First-principles data

We ran r²SCAN+rVV10 on two-layer AgGaP2Se6 (remark: this method failed a lab check: work of separation) and found that its work of adhesion is 0.262 J/m2.
When Zn(0001) on top of polar orthorhombic hafnia-type ZrO2(210) is calculated with r²SCAN+rVV10 with HSE06 band edges, the electron Schottky barrier is 1.60 eV.
We ran HSE06 + SOC on the AlGaSb (Al fraction 0.1875)/GaSb heterojunction (substrate: AlAs0.0625Sb0.9375(001)) and found that its CBO (GaSb − Al0.1875Ga0.8125Sb) is -0.127 eV, its VBO (Al0.1875Ga0.8125Sb − GaSb) is -0.096 eV, its theoretical band gap Eg of Al0.1875Ga0.8125Sb is 0.765 eV and its theoretical band gap Eg of GaSb is 0.542 eV.
We ran a dielectric-dependent hybrid + SOC on the BaSnO3/Y0.5Bi0.5Al0.25Lu0.75O3 heterojunction (substrate: Y0.5Bi0.5Al0.25Lu0.75O3(001)) (remark: this method failed a lab check: barrier for electrons) and found that its CBO (Y0.5Bi0.5Al0.25Lu0.75O3 − BaSnO3) is 2.178 eV.
When a-P0.6Si0.4O1.67N0.42 deposited on Si is calculated with dielectric-dependent PBE0 (remark: a learned potential made the glass; this method failed its lab check), the theoretical insulator band gap is 8.110 eV.
We ran r²SCAN+rVV10 on Bi(0001) on top of La2O3(0001) (remark: this method failed a lab check: a work of adhesion's change between two substrates) and found that its interfacial work of separation is 0.33 J/m2, its work of adhesion Wad (at most 2γ_metal) is 0.33 J/m2 and its contact angle θ is 87 degrees.
When P42/n Hf3Ge(110) on F-43m SiC(110) is calculated with r²SCAN+rVV10 (remark: this method failed a lab check: work of separation), the interfacial work of separation is 4.10 J/m2.
When 1L-SnS/1L-Sb2Te3 is calculated with r²SCAN+rVV10, the interlayer binding energy is 18.67 meV/Å², the interlayer separation is 3.374 angstrom and the interface dipole energy is -0.065 eV.
We ran r²SCAN+rVV10 on P63/mmc Co(0001) on R-3m CdCl2(0001) and found that its minimum interfacial distance is 2.67 angstrom and its interface dipole potential is 0.82 eV.
When the interface between PtSi and Si(110), with interfacial Se is calculated with r2SCAN meta-GGA, the interface energy is 0.62 J/m2.
When Fm-3m CeO2(111) on R-3m NaHoS2(0001) is calculated with r²SCAN+rVV10, the interfacial work of separation is 0.60 J/m2, the minimum interfacial distance is 2.63 angstrom and the interface dipole potential is 1.66 eV.
When a crystalline Nb3Mo/a-Al2O3 stack, with 2 O/nm² at the interface is calculated with r²SCAN with HSE06 band edges (remark: a learned potential made the glass; doubtful), the hole Schottky barrier is 4.444 eV.